DFT results

formula, symmetry, theory, remark, net spin moment [μ_B/atom]
AgAlSi2AsP3, "P1, #1", r2SCAN, -, 0.0
chalcopyrite ZnGeP2, -, r2SCAN, -, 0.0
CsNaCaI3Br, "Cmc21, #36", r2SCAN, -, 0.0
MgTa2S4, "Pnnm, #58", r2SCAN, -, 0.0
SrCaTaN3, "Cc, #9", r2SCANh, -, 0.0
Sc2PdSi3, "Pmmn, #59", r2SCAN, -, 0.0
BaVO3, P63/mmc, PBEsol, the magnetic order is undecided, 0.2
Cu2CdTiS4, Pc, r2SCAN, -, 0.0
Bi2OSe2, "P4/nmm, #129", r2SCAN+rVV10, -, 0.0
NaGa4SiP3, "Cm, #8", r2SCAN, -, 0.0
Sc4Ti2C5, "C2/m, #12", r2SCAN, -, 0.0
Cu2Ag6Zn3Si2, "P4/mmm, #123", r2SCAN, -, 0.0